r2SCAN+rVV10 run on trigonal Be3 Te4 Zn1 (21-30) [P3m1, trigonal] finished: specific surface energy = 0.46 J m-2
r2SCAN run on monoclinic Be1 Ge20 N40 Si10 (100) [Pm, monoclinic] (remark: may be polar) finished: specific surface energy = 1.93 J m-2
r2SCAN run on TaRu4Al3 [Im-3m], (211) surface finished: specific surface energy = 2.87 J m-2
r2SCAN run on SiSe2 [I-42d], (110) surface finished: specific surface energy = 0.05 J m-2
r2SCAN run on monoclinic FeO (iron monoxide) [C2/c, monoclinic], (10-1) face finished: specific surface energy = 0.36 J m-2
r2SCAN run on AgCu2TaTe4 [P-42m], (100) surface finished: specific surface energy = 0.37 J m-2
r2SCAN run on monoclinic Ca4 O10 Ti3 (100) [P2₁/c, monoclinic] finished: specific surface energy = 0.91 J m-2
r2SCAN run on Ca3BeV12O32 [P1], (110) surface (remark: may be polar) finished: specific surface energy = 0.59 J m-2
r2SCAN+rVV10 run on monoclinic Ca6 Li2 Mg3 S12 Zr1 (10-2) [C2/m, monoclinic] finished: specific surface energy = 0.59 J m-2
r2SCAN+rVV10 run on monoclinic As1 Cd1 Se1 Y1 (10-2) [C2/m, monoclinic] finished: specific surface energy = 0.66 J m-2
r2SCAN run on tetragonal Al1 Ca1 La1 O4 (001) [I4mm, tetragonal] (remark: may be polar) finished: specific surface energy = 1.26 J m-2
r2SCAN run on CaMo3Se4 [P-1], (11-1) surface finished: specific surface energy = 0.53 J m-2
r2SCAN run on tetragonal Cs2 Cu1 Sb1 Se4 (001) [I-4, tetragonal] finished: specific surface energy = 0.26 J m-2
r2SCAN run on rhombohedral B1 Be4 P1 S4 (10-11) [R3m, rhombohedral] (remark: may be polar) finished: specific surface energy = 1.00 J m-2
r2SCAN run on tulameenite (FePt₂Cu), (101) face finished: specific surface energy = 2.15 J m-2
r2SCAN run on trigonal Au2 C1 Mo2 O2 (0001) [P-3m1, trigonal] finished: specific surface energy = 0.04 J m-2
r2SCAN run on rhombohedral C3 La1 Lu1 N6 (02-21) [R3c, rhombohedral] finished: specific surface energy = 0.71 J m-2
r2SCAN run on orthorhombic CoB (cobalt monoboride) [Cmcm, orthorhombic], (010) face finished: specific surface energy = 2.60 J m-2
r2SCAN+rVV10 run on monoclinic Hg1 Se4 Sn4 (711) [C2/m, monoclinic] (remark: perhaps lowered by a distortion) finished: specific surface energy = 0.29 J m-2
r2SCAN run on orthorhombic Au1 Ba1 (101) [Cmcm, orthorhombic] finished: specific surface energy = 0.48 J m-2
r2SCAN run on Ni16Ge14BAs [Pm], (210) surface, no spin finished: specific surface energy = 1.36 J m-2
r2SCAN+rVV10 run on corundum-type V2O3 [R-3c], (01-12) surface finished: specific surface energy = 1.63 J m-2
r2SCAN run on trigonal Cu6 Dy4 S9 (10-12) [P-3m1, trigonal] finished: specific surface energy = 0.46 J m-2
r2SCAN run on orthorhombic Au1 Co2 Pt1 Ta3 (010) [Cmmm, orthorhombic] finished: specific surface energy = 1.70 J m-2
r2SCAN run on monoclinic Al1 Na1 Ni2 O6 (001) [C2/m, monoclinic], spin polarization neglected finished: specific surface energy = 0.47 J m-2
r2SCAN run on La3GaC [Pnma], (011) surface finished: specific surface energy = 0.78 J m-2
r2SCAN run on cubic Al1 W3 (111) [Pm-3n, cubic] finished: specific surface energy = 3.46 J m-2
r2SCAN+rVV10 run on monoclinic F32 Ge1 Mg3 Zn12 (010) [C2, monoclinic] finished: specific surface energy = 0.78 J m-2
r2SCAN+rVV10 run on tetragonal Ca1 Sn1 Te2 (001) [P4/nmm, tetragonal] finished: specific surface energy = 0.35 J m-2
r2SCAN+rVV10 run on orthorhombic Ac1 Cd1 Sb1 Se1 (102) [Pmmn, orthorhombic] finished: specific surface energy = 0.65 J m-2
r2SCAN run on cubic Ga1 Pt1 Si1 (111) [F-43m, cubic] finished: specific surface energy = 1.00 J m-2
PBEsol run on cubic Au1 Hf1 In1 (111) [F-43m, cubic] (remark: may be polar) finished: specific surface energy = 1.52 J m-2